DFT results

Formula	Space group	Case	Theory	(S²σ/τ)_max at T = 300 K subject to abs(S) ≥ 100 μV/K [×10¹⁰ W/(m K² s)]
Cu2ZnSnSeS3	P1	holes	HSE06+SOC	15